First-principles data

With r2SCAN+rVV10 shifted to the HSE06 gap, we obtain for Tl2AuBr4 (P4/mmm) a zero-frequency electronic refractive index of 2.52, an electronic dielectric constant of 6.37, an index of refraction at 589 nm of 1.82, a zero-frequency electronic birefringence Δn(0) of 0.713, a 589 nm birefringence of 0.387 and an E_onset (direct absorption, α = 1/μm) of 1.41 eV. With r2SCAN+U shifted to the HSE06 gap, we obtain for V5O12 (P1) a zero-frequency electronic refractive index of 2.52, an electronic dielectric constant of 6.35, an index of refraction at 589 nm of 2.76, a zero-frequency electronic birefringence Δn(0) of 0.175, a 589 nm birefringence of 0.196 and an E_onset (direct absorption, α = 1/μm) of 2.33 eV. Calculations on BaPbCu2F8 (I422) with r2SCAN shifted to the HSE06 gap yield a zero-frequency electronic refractive index of 1.58, an electronic dielectric constant of 2.50, an index of refraction at 589 nm of 1.60, a zero-frequency electronic birefringence Δn(0) of 0.022, a 589 nm birefringence of 0.025 and a Vd of 53. Calculations on HgZr2I4 (C2/m) with r2SCAN+rVV10 shifted to the HSE06 gap yield a zero-frequency electronic refractive index of 3.17, an electronic dielectric constant of 10.1, an index of refraction at 589 nm of 3.17, a zero-frequency electronic birefringence Δn(0) of 1.432, a 589 nm birefringence of 0.815 and an E_onset (direct absorption, α = 1/μm) of 0.85 eV. Calculations on ZnNiFeO(PO4)2 (Pnma) with r2SCAN+U shifted to the HSE06 gap yield a zero-frequency electronic refractive index of 2.67, an electronic dielectric constant of 7.14, an index of refraction at 589 nm of 1.49, a zero-frequency electronic birefringence Δn(0) of 0.658, a 589 nm birefringence of 0.374 and an E_onset (direct absorption, α = 1/μm) of 1.06 eV. Calculations on K3InO3 (P-1) with r2SCAN shifted to the HSE06 gap yield a zero-frequency electronic refractive index of 1.70, an electronic dielectric constant of 2.88, an index of refraction at 589 nm of 1.75, a zero-frequency electronic birefringence Δn(0) of 0.084, a 589 nm birefringence of 0.100 and a Vd of 18. Calculations on Ca6Sn2NCl (Fm-3m) with r2SCAN+rVV10 shifted to the HSE06 gap yield a zero-frequency electronic refractive index of 3.81, an electronic dielectric constant of 14.6, an index of refraction at 589 nm of 3.79, an E_onset (direct absorption, α = 1/μm) of 0.51 eV, a calculated absorption threshold measured from the band-gap energy of 0.01 eV and an E_onset (direct absorption, α = 10/μm) of 1.14 eV. Calculations on C4H6BF4LiO2 (P2_12_12_1) with r2SCAN+rVV10 shifted to the HSE06 gap yield a zero-frequency electronic refractive index of 1.46, an electronic dielectric constant of 2.12, an index of refraction at 589 nm of 1.47, a zero-frequency electronic birefringence Δn(0) of 0.079, a 589 nm birefringence of 0.083 and a Vd of 81. Calculations on LiTl2US4 (P2/m) with r2SCAN shifted to the HSE06 gap yield a zero-frequency electronic refractive index of 2.71, an electronic dielectric constant of 7.35, an index of refraction at 589 nm of 3.06, a zero-frequency electronic birefringence Δn(0) of 0.346, a 589 nm birefringence of 0.540 and an E_onset (direct absorption, α = 1/μm) of 2.14 eV. Calculations on NaPdInF6 (P-31c) with r2SCAN shifted to the HSE06 gap yield a zero-frequency electronic refractive index of 1.51, an electronic dielectric constant of 2.28, an index of refraction at 589 nm of 1.52, a zero-frequency electronic birefringence Δn(0) of 0.050, a 589 nm birefringence of 0.054 and a Vd of 55. With r2SCAN+rVV10 shifted to the HSE06 gap, we obtain for Ba2TeSe5 (Cm) a zero-frequency electronic refractive index of 3.44, an electronic dielectric constant of 11.8, an index of refraction at 589 nm of 2.95, a zero-frequency electronic birefringence Δn(0) of 1.740, a 589 nm birefringence of 0.968 and an E_onset (direct absorption, α = 1/μm) of 1.07 eV. With r2SCAN+rVV10 shifted to the HSE06 gap, we obtain for K2ReBrCl6 (P1) a zero-frequency electronic refractive index of 2.19, an electronic dielectric constant of 4.79, a zero-frequency electronic birefringence Δn(0) of 0.899, a 589 nm birefringence of 1.233, an E_onset (direct absorption, α = 1/μm) of 1.05 eV and a calculated absorption threshold measured from the band-gap energy of 0.13 eV. Calculations on RaCaOsO6 (P312) with r2SCAN shifted to the HSE06 gap yield a zero-frequency electronic refractive index of 2.25, an electronic dielectric constant of 5.08, an index of refraction at 589 nm of 2.49, a zero-frequency electronic birefringence Δn(0) of 0.013, a 589 nm birefringence of 0.018 and an E_onset (direct absorption, α = 1/μm) of 2.72 eV. With r2SCAN shifted to the HSE06 gap, we obtain for Zn4BeS5 (I-4m2) a zero-frequency electronic refractive index of 2.27, an electronic dielectric constant of 5.17, an index of refraction at 589 nm of 2.35, a zero-frequency electronic birefringence Δn(0) of 0.015, a 589 nm birefringence of 0.016 and a Vd of 23. Calculations on rhodonite (CaMn4Si5O15) with r2SCAN+U shifted to the HSE06 gap yield a zero-frequency electronic refractive index of 1.70, an electronic dielectric constant of 2.89, an index of refraction at 589 nm of 1.72, a zero-frequency electronic birefringence Δn(0) of 0.010, a 589 nm birefringence of 0.011 and a Vd of 58. As measured, CaMn4Si5O15 (P-1) has a refractive index of 1.731 (rhodonite, at 589 nm, middle principal value) and a size of the birefringence of 0.013 (rhodonite, single crystal). Calculations on C2H8ClNS (P2_1/c) with r2SCAN+rVV10 shifted to the HSE06 gap yield a zero-frequency electronic refractive index of 1.67, an electronic dielectric constant of 2.78, an index of refraction at 589 nm of 1.69, a zero-frequency electronic birefringence Δn(0) of 0.062, a 589 nm birefringence of 0.066 and a Vd of 46. Calculations on Ag2CuPS4 (I-4) with r2SCAN shifted to the HSE06 gap yield a zero-frequency electronic refractive index of 2.59, an electronic dielectric constant of 6.73, an index of refraction at 589 nm of 2.81, a zero-frequency electronic birefringence Δn(0) of 0.032, a 589 nm birefringence of 0.026 and an E_onset (direct absorption, α = 1/μm) of 2.55 eV. Calculations on Bi3Mg2Nb3O14 (R-3m) with r2SCAN shifted to the HSE06 gap + SOC yield a zero-frequency electronic refractive index of 2.46, an electronic dielectric constant of 6.05, an index of refraction at 589 nm of 2.61, a zero-frequency electronic birefringence Δn(0) of 0.146, a 589 nm birefringence of 0.198 and a Vd of 12. With r2SCAN shifted to the HSE06 gap, we obtain for barylite (BaBe2Si2O7) (Pnma) a zero-frequency electronic refractive index of 1.68, an electronic dielectric constant of 2.81, an index of refraction at 589 nm of 1.69, a zero-frequency electronic birefringence Δn(0) of 0.015, a 589 nm birefringence of 0.016 and a Vd of 77. Measurements on BaBe2Si2O7 (barylite) find a size of the birefringence of 0.013 (single crystal). Measurements on BaBe2Si2O7 (barylite, orthorhombic) find a refractive index of 1.7 (at 589 nm, single value). Calculations on Sr3ZnCoO6 (C2/c) with r2SCAN+U shifted to the HSE06 gap yield a zero-frequency electronic refractive index of 2.12, an electronic dielectric constant of 4.50, an index of refraction at 589 nm of 2.23, a zero-frequency electronic birefringence Δn(0) of 0.114, a 589 nm birefringence of 0.147 and a Vd of 12. Calculations on YSb3O9 (Cmcm) with r2SCAN shifted to the HSE06 gap yield a zero-frequency electronic refractive index of 1.91, an electronic dielectric constant of 3.65, an index of refraction at 589 nm of 1.94, a zero-frequency electronic birefringence Δn(0) of 0.079, a 589 nm birefringence of 0.080 and a Vd of 37. With r2SCAN+U shifted to the HSE06 gap, we obtain for Ba7CuFe6F34 (C2/m) a zero-frequency electronic refractive index of 1.50, an electronic dielectric constant of 2.25, an index of refraction at 589 nm of 1.51, a zero-frequency electronic birefringence Δn(0) of 0.007, a 589 nm birefringence of 0.007 and a Vd of 76. Calculations on CsK2UF6 (R3) with r2SCAN+U shifted to the HSE06 gap yield a zero-frequency electronic refractive index of 1.48, an electronic dielectric constant of 2.20, an index of refraction at 589 nm of 1.51, a zero-frequency electronic birefringence Δn(0) of 0.007, a 589 nm birefringence of 0.014 and an E_onset (direct absorption, α = 1/μm) of 3.23 eV. Calculations on Y2ZnPtO6 (P2_1/c) with r2SCAN shifted to the HSE06 gap yield a zero-frequency electronic refractive index of 2.23, an electronic dielectric constant of 4.98, an index of refraction at 589 nm of 2.30, a zero-frequency electronic birefringence Δn(0) of 0.065, a 589 nm birefringence of 0.073 and a Vd of 23. Calculations on Na2Ni2FeO6 (C2/m) with r2SCAN+U shifted to the HSE06 gap yield a zero-frequency electronic refractive index of 2.30, an electronic dielectric constant of 5.28, an index of refraction at 589 nm of 2.52, a zero-frequency electronic birefringence Δn(0) of 0.654, a 589 nm birefringence of 0.837 and an E_onset (direct absorption, α = 1/μm) of 2.31 eV. Calculations on Na3LiPu2S6 (C2/m) with r2SCAN shifted to the HSE06 gap yield a zero-frequency electronic refractive index of 2.41, an electronic dielectric constant of 5.82, an index of refraction at 589 nm of 3.04, a zero-frequency electronic birefringence Δn(0) of 0.324, a 589 nm birefringence of 1.041 and an E_onset (direct absorption, α = 1/μm) of 1.82 eV. Calculations on Ba4BiScTi4O15 (Cmmm) with r2SCAN shifted to the HSE06 gap yield a zero-frequency electronic refractive index of 2.34, an electronic dielectric constant of 5.47, an index of refraction at 589 nm of 2.44, a zero-frequency electronic birefringence Δn(0) of 0.015, a 589 nm birefringence of 0.017 and a Vd of 17. With r2SCAN+U shifted to the HSE06 gap, we obtain for ZnV2O4 (P1) a zero-frequency electronic refractive index of 2.16, an electronic dielectric constant of 4.67, an index of refraction at 589 nm of 2.27, a zero-frequency electronic birefringence Δn(0) of 0.071, a 589 nm birefringence of 0.106 and an E_onset (direct absorption, α = 1/μm) of 2.68 eV. With r2SCAN+U shifted to the HSE06 gap, we obtain for Sr2UO4 (Pbam) a zero-frequency electronic refractive index of 1.97, an electronic dielectric constant of 3.89, an index of refraction at 589 nm of 2.06, a zero-frequency electronic birefringence Δn(0) of 0.091, a 589 nm birefringence of 0.200 and an E_onset (direct absorption, α = 1/μm) of 2.35 eV. Calculations on TaOsSb (F-43m) with r2SCAN shifted to the HSE06 gap yield a zero-frequency electronic refractive index of 4.04, an electronic dielectric constant of 16.3, an index of refraction at 589 nm of 5.07, an E_onset (direct absorption, α = 1/μm) of 2.40 eV, a calculated absorption threshold measured from the band-gap energy of 1.18 eV and an E_onset (direct absorption, α = 10/μm) of 2.44 eV. Calculations on BaInCrF6 (P3m1) with r2SCAN+U shifted to the HSE06 gap yield a zero-frequency electronic refractive index of 1.75, an electronic dielectric constant of 3.07, an index of refraction at 589 nm of 1.79, a zero-frequency electronic birefringence Δn(0) of 0.024, a 589 nm birefringence of 0.022 and a Vd of 28. With r2SCAN+rVV10 shifted to the HSE06 gap, we obtain for FeIn2Te3Se (P1) a zero-frequency electronic refractive index of 2.79, an electronic dielectric constant of 7.80, an index of refraction at 589 nm of 3.11, a zero-frequency electronic birefringence Δn(0) of 0.095, a 589 nm birefringence of 0.258 and an E_onset (direct absorption, α = 1/μm) of 1.87 eV.